Simulation summary

hydroxylated α-Al2O3(0001) (15.3 bridging OH/nm²), Si atom (in C2H7OSi; bonded to O and 2 C, and to O of the surface) of the adsorbed product of the step O-SiMe2(NMe2)* + H2O → O-SiMe2(OH)* + HNMe2 (earlier: SiMe2(NMe2)2 binds at O-H and loses NMe2 as HNMe2), coverage 0.73 per nm² / r2SCAN+rVV10 (remark: the product may have lower forms) / length of the Si–O bond 1.66 angstrom / d_min(Si–C) 1.86 angstrom / largest bonded Si–C distance 1.87 angstrom / d(Si–O_surf) 1.65 angstrom / vertical distance above the highest heavy atom of the adsorbate-free surface 1.8 angstrom
OH- and H-passivated Si(100)-2×1 (one of each per dimer, OH lining one side of the row and H the other), surface Si atom (bonded to O and 2 Si, and to F of the adsorbate; 1.5 Å below the adsorbate-free surface's top heavy atom) beside reacted F2 (split into 2 × F (on Si)), coverage 0.85 per nm² / r2SCAN+rVV10 (remark: other products may be lower) / length of the Si–O bond 1.64 angstrom / d(Si–Si) 2.34 angstrom / Si–F bond length to the adsorbate 1.61 angstrom
OH-terminated α-cristobalite SiO2(101) bearing 4.9 single Si–OH groups per square nanometer, Si atom (in C3H9OSi; bonded to O and 2 C, and to O of the surface) of the adsorbed product of the step O-SiMe3* + H2O2 → O-SiMe2(OMe)* + H2O (earlier: SiMe3(NMe2) binds at O-H and loses NMe2 as HNMe2), coverage 0.61 per nm² / r2SCAN+rVV10 (remark: the product may have lower forms) / length of the Si–O bond 1.66 angstrom / length of the Si–C bond 1.85 angstrom / d(Si–O_surf) 1.63 angstrom / vertical distance above the highest heavy atom of the adsorbate-free surface 1.3 angstrom
gaseous ethoxytrimethylsilane (SiMe3(OEt)), Si atom (bonded to O and 3 C), isolated molecule / r2SCAN+rVV10 / length of the Si–O bond 1.65 angstrom / d_min(Si–C) 1.86 angstrom / largest bonded Si–C distance 1.87 angstrom
monoclinic hafnia, copper interstitial defect adjacent to a silicon-on-hafnium substitution, charge +1, C1 symmetry / r²SCAN (remark: the structure may be metastable in r2SCAN) / defect bond length d_Si-O (shortest) 1.666 angstrom / total spin magnetic moment 0 μ_B
Mo(110) slab with a p(2×1) array of O adatoms in threefold-coordinated hollows (½ monolayer), Si atom (bonded to O and 3 C) of intact adsorbed SiMe3(OMe), coverage 0.89 per nm² / r2SCAN+rVV10 (remark: at best metastable, as a reacted form is lower) / length of the Si–O bond 1.73 angstrom / d_min(Si–C) 1.85 angstrom / largest bonded Si–C distance 1.86 angstrom / vertical distance above the highest heavy atom of the adsorbate-free surface 2.6 angstrom
bare Cu(111), Si atom (bonded to O and 3 C) of intact adsorbed SiMe3(OMe), coverage 1.14 per nm² / r2SCAN+rVV10 / length of the Si–O bond 1.69 angstrom / d_min(Si–C) 1.86 angstrom / largest bonded Si–C distance 1.87 angstrom / vertical distance above the highest heavy atom of the adsorbate-free surface 3.6 angstrom
gaseous octamethylcyclotetrasiloxane (OMCTS), Si atom (bonded to 2 O and 2 C; one of 4 alike), isolated molecule / r2SCAN+rVV10 / length of the Si–O bond 1.64 angstrom / length of the Si–C bond 1.85 angstrom
bare TiN(100), Si atom (bonded to O and 3 C) of intact adsorbed SiMe3(OEt), coverage 0.86 per nm² / r2SCAN+rVV10 / length of the Si–O bond 1.69 angstrom / d_min(Si–C) 1.86 angstrom / largest bonded Si–C distance 1.87 angstrom / vertical distance above the highest heavy atom of the adsorbate-free surface 3.3 angstrom
OH/H-terminated Si0.5Ge0.5(100) (OH on Si and H on Ge of each dimer, alternating sides along the row), surface Si atom (bonded to O, Si and Ge, and to O of the adsorbate; 1.5 Å below the adsorbate-free surface's top heavy atom) beside reacted CO2 (inserted into a surface Ge-Si bond), coverage 0.82 per nm² / r2SCAN+rVV10 (remark: one random arrangement of the alloy; other products may be lower) / length of the Si–O bond 1.64 angstrom / d(Si–Si) 2.35 angstrom / length of the Si–Ge bond 2.39 angstrom / Si–O bond length to the adsorbate 1.68 angstrom
bare CoSi2(111), ending in a Si-Co-Si trilayer, Si atom (bonded to O and 3 C) of intact adsorbed SiMe3(OH), coverage 0.91 per nm² / r2SCAN+rVV10 / length of the Si–O bond 1.75 angstrom / d_min(Si–C) 1.84 angstrom / largest bonded Si–C distance 1.85 angstrom / vertical distance above the highest heavy atom of the adsorbate-free surface 3.3 angstrom
adsorbate-free Ru(0001), Si atom (bonded to O and 3 C) of intact adsorbed SiMe3(OEt), coverage 0.99 per nm² / r2SCAN+rVV10 (remark: at best metastable, as a reacted form is lower) / length of the Si–O bond 1.69 angstrom / d_min(Si–C) 1.85 angstrom / largest bonded Si–C distance 1.87 angstrom / vertical distance above the highest heavy atom of the adsorbate-free surface 3.5 angstrom